1. Mo2NbTi in C2/m: PBEsol calculated band-gap energy 0.00 eV